Simulation summary

bare a-InGaZnO4, Ga atom (bonded to 3 C, and to O of the surface) of intact adsorbed GaMe3, coverage 0.86 × 10¹⁴ cm⁻² by r2SCAN+rVV10 (remark: one small patch, and a learned potential made the glass; at best metastable, as a reacted form is lower) -> d_min(Ga–C) 1.95 Å, distance from Ga to its farthest bonded C neighbor 2.08 Å, Ga–O bond length to the surface 2.00 Å, height relative to the topmost heavy atom of the surface before adsorption 1.3 Å
amorphous Ga-Zn oxide (Ga:Zn = 1:1), O atom (bonded to 2 Ga and 1 Zn; 3.79 Å from the defect) at interstitial H (charge -1; as a hydroxyl; nearest metals Ga at 2.4 Å, Zn at 2.4 Å, Ga at 2.7 Å, Ga at 2.8 Å and Ga at 2.8 Å) by LAK on r2SCAN geometries (remark: such values missed their lab check; a learned potential made the glass; metals trap two of the electrons, and in HSE06 such forms are almost never as stable as charge +1; includes a lasting rearrangement of the glass) -> ¹⁷O quadrupole coupling C_Q (eQV_zz/h) 5.04 MHz
methylated amorphous SiO2 (a model of SiOCH), with 2.8 Si-CH3 and 1.4 OH per nm², reaction O-H* + Ru(cymene)(chd) → O-Ru(chd)(cymene·H)* (Ru(cymene)(chd) = (1,3-cyclohexadiene)(p-cymene)ruthenium) at a full inhibitor layer of (dimethylamino)trimethylsilane (bound by SiMe3(NMe2) + H* → SiC3H9* + C2H7N; 0.7 per nm²), 1.45 nm² cell by r2SCAN+rVV10 (remark: an unconfirmed saddle; one patch of a glass that a learned potential made; the slab may have a lower form) -> length of the reacting H–C bond in the transition-state structure 1.35 Å, length of the reacting Ru–O bond in the transition-state structure 2.17 Å, length of the reacting O–H bond in the transition-state structure 1.28 Å, length of the reacting Ru–C bond in the transition-state structure 3.11 Å
reaction cyclo[C(CH2CH3)CH2CH2CHCH]* → EtCpH* + H* on Co/Si-terminated CoSi2(110), EtCpH: 1-ethylcyclopentadiene by harmonic transition-state theory on r2SCAN+rVV10//rev-vdW-DF2 (remark: the same calculation in rev-vdW-DF2 missed its lab check on barriers) -> log10(k1/s⁻¹), forward step, T = 200 °C 8.5, log10(k1/s⁻¹), forward step, T = 300 °C 9.2, log10(k1/s⁻¹), forward step, T = 400 °C 9.7, base-10 logarithm of the per-site reverse rate constant in s⁻¹ at 300 °C and unit coverages 6.8
SiO2 on Si0.75Ge0.25(001) with the in-plane lattice parameter of the Si0.75Ge0.25 fixed to that of Si, Si dangling bond (backed by two Si and one Ge, a model of the Pb1 centre) near the interface, 1.0 Å into the Si0.75Ge0.25 from interface 1, total charge +1, reaction: Si-H + H in a bond of the channel → bare Si + H2 by r2SCAN + transition-state theory with a kT/h prefactor (remark: one path at one site in one model; an end point may not be fully relaxed; the same calculation in HSE06 missed its lab check) -> log10 of the ZPE-corrected reverse rate constant in s⁻¹ at 125 °C 6.6, log10 of the ZPE-corrected reverse rate constant in s⁻¹ at 400 °C 9.4
the reaction RuHF4* → RuF4* + H* on Al-terminated RuAl(100) by RPBE//rev-vdW-DF2 -> activation energy from the adsorbed reactant 0.67 eV
HfCp2Me2 adsorbed on W(110), with half a layer of O in threefold hollows (2×1), coverage 0.88 × 10¹⁴ cm⁻², molecular state by r2SCAN+rVV10 (remark: at best metastable, as a reacted form is lower in r2SCAN+rVV10) -> shortest bond from adsorbate C to surface W 2.31 Å, largest Hf-C bond length change, adsorbed minus free molecule 0.160 Å, largest C-H bond length change, adsorbed minus free molecule 0.017 Å
ZrCp(NMe2)3 adsorbed on bare α-Al2O3(0001), coverage 0.73 per nm², reacted: split into ZrC6H18N3 (on Al and O) and C5H5 (on Al), 5 Zr-C bonds opened by RPBE-D3//r2SCAN+rVV10 (remark: not checked against measurements; other products may be lower) -> reaction energy for chemisorption from the gas, with reaction at the surface (negative = exothermic) -5.25 eV
alpha-Ga2O3 (R-3c), boron dopant on a gallium site (BGa), neutral, B relaxed off-center, defect concentration 1 × 10²⁰ cm⁻³, directionally averaged by PBEsol (partly with r2SCAN force constants) + T-matrix and Boltzmann transport (remark: the same calculation in r2SCAN missed its lab check; the change in the bonds probably reaches beyond the atoms calculated) -> lattice thermal conductivity at 300 K with defect scattering from the mass difference only 14.8 W m-1 K-1, lattice thermal conductivity at 300 K with defect scattering from force-constant changes only 12.8 W m-1 K-1
gas-phase reaction CH3CH2OH → CH2OH + CH3 by rev-vdW-DF2//PBE0-D3(BJ) (remark: not checked against measurements) -> heat of reaction, ΔH, at 298 K 353.3 kJ mol⁻¹
the gas-phase ion-pair formation e⁻ + GaF3(NHMe2) → GaF3⁻ + HNMe2⁺ + e⁻ by ωB97M-V//ωB97X-D3(BJ) (remark: not checked against measurements) -> Eth (thermochemical, 0 K) 8.16 eV
La3InC (Pm-3m), r2SCAN structure by PBEsol + Boltzmann transport with a constant mean free path (remark: not checked against measurements) -> transverse orbital magnetoresistance Δρ/ρ at Bλ = 100 T nm (averaged over three axes) 3.8 %, transverse orbital magnetoresistance Δρ/ρ at Bλ = 1000 T nm (averaged over three axes) 77 %, ordinary (orbital) longitudinal magnetoresistance averaged over three axes at a field–mean-free-path product of 100 T nm 1.8 %, ordinary (orbital) longitudinal magnetoresistance averaged over three axes at a field–mean-free-path product of 1000 T nm 18 %
polar o-ZrO2 (Pca2_1) with a cation sublattice that is 12.5% V and 3.12% vacant, the vacancies compensating the V, zero external stress, one special quasi-random Zr27V4O64 cell, domain-wall-free switching with interchange of the spacer and polar layers by LDA (remark: the same calculation in r2SCAN+rVV10 missed its lab check; real films switch at far lower fields) -> intrinsic coercive field from max. dE/dP along the path, forward switching 8.7 MV/cm, Ec,int from the path's maximum slope, backward direction 8.9 MV/cm
SiI2 on the mixed silicon/titanium-terminated Ti5Si3 (0001) surface by r2SCAN+rVV10//rev-vdW-DF2 (remark: the same calculation in rev-vdW-DF2 missed its lab check; run without spin, with rev-vdW-DF2's change with spin added; the program warned about an electronic state; some starts fell apart, so it may be short-lived) -> energy of adsorption (negative = exothermic) -4.24 eV, formation energy relative to HI(g), SiH4(g) and H2(g) -4.06 eV
GaP (F-43m), C on P's site at the intrinsic stacking fault on (111), charge -1 by r2SCAN (remark: not checked against measurements) -> dopant segregation energy at the site closest to the fault plane, taken from the side of the polar fault with the lower dopant energy, negative values meaning segregation is favored 0.061 eV, dopant segregation energy at the most favorable site near the fault, taken from the side of the polar fault with the lower dopant energy, negative values meaning segregation is favored 0.004 eV
NH3 on the mixed hafnium/nitrogen-terminated HfN (100) surface by RPBE//rev-vdW-DF2 (remark: the same calculation in rev-vdW-DF2 missed its lab check on binding energies; the program warned about an electronic state) -> adsorption Gibbs free energy ΔG_ads(T, p) at T = 200 °C and p = 10 Pa, harmonic approximation 0.50 eV, adsorption Gibbs free energy ΔG_ads(T, p) at T = 300 °C and p = 10 Pa, harmonic approximation 0.71 eV, adsorption Gibbs free energy ΔG_ads(T, p) at T = 400 °C and p = 10 Pa, harmonic approximation 0.92 eV
CNC(CH3)NC/Ru(0001) by optB88-vdW//rev-vdW-DF2 (remark: the same calculation in rev-vdW-DF2 missed its lab check) -> formation energy relative to CH4(g), NH3(g) and H2(g) 4.58 eV
hydroxylated hexagonal La2O3(0001) (10.0 OH/nm²), reaction HfCl4 → HfCl3* + Cl*, 1.20 nm² periodic slab model by HSE06-D3(BJ)//r2SCAN+rVV10 (remark: r2SCAN+rVV10 missed its lab check on barriers; other bonds change too; the slab has a lower form; the surface has many forms, and lower ones may exist) -> transition-state energy relative to the separated reactants -3.56 eV
polar orthorhombic (Pca21) ZrO2 with Ca on 3.12% of the cation sites and compensating vacancies on 1.56% of the O sites, (001) film at 0% biaxial strain, one quasi-random Zr31CaO63 cell by r2SCAN+rVV10 (remark: not checked against measurements) -> lattice constant a 5.273 Å, b-axis lattice parameter 5.065 Å, c 5.103 Å
amorphous In-Ga-Zn oxide (In:Ga:Zn = 4:2:3), In atom (bonded to 6 O at 2.11 to 2.23 Å), defect-free, quenched sample 6 by r2SCAN (remark: such values missed their lab check, which had only other elements; a learned potential made the glass) -> ¹¹⁵In quadrupolar coupling constant C_Q -111 MHz, asymmetry parameter of the nuclear quadrupole interaction 0.14
HfO4Zr (Pc), vacancy-carbon pair (VO–CO), polar orthorhombic phase, Hf and Zr in alternate (001) planes, charge -1, spin 1/2, on the O site with 1 Hf and 2 Zr at a mean 2.11 Å and the O site with 2 Hf and 2 Zr at a mean 2.19 Å, about C1 symmetry, nucleus: Hf with 6 O at 2.09 to 2.29 Å and 1 C at 2.15 Å, 6.14 Å from the atom with the most spin by HSE06 (remark: this charge is never the stable one; the isotropic part lacks core polarization) -> ¹⁷⁷Hf HFC principal value Aii (lowest in magnitude) 38.7 MHz, principal component of A(¹⁷⁷Hf) with the second-largest magnitude 39.8 MHz, principal component of A(¹⁷⁷Hf) with the largest absolute value 43.6 MHz
zinc-blende CdS (F-43m), Na on Cd's site, with the pure elements as reservoirs by rev-vdW-DF2 with HSE06 band edges (remark: not checked against measurements) -> E_form (EF at midgap) 0.29 eV, most stable charge state with the Fermi level at midgap -1 e
diamond cubic Si (Fd-3m), Al on Si's site next to interstitial Fe, charge +1, spin 2, about Cs symmetry, nucleus: Si with 3 Si at 2.35 to 2.40 Å, 1 Al at 2.51 Å and 1 Fe at 2.61 Å, 2.61 Å from the atom with the most spin, mean of 2 alike by r2SCAN on HSE06 geometries -> local spin population from Voronoi analysis 0.094 electrons
wurtzite GaN with La on 33.3% of the cation sites, stress-free, one quasi-random Ga32La16N48 cell by r2SCAN+rVV10 (remark: this method missed its lab check) -> basal-plane high-frequency permittivity ε∞,11, 3 ∥ c 6.88, ion-clamped dielectric constant parallel to c 6.86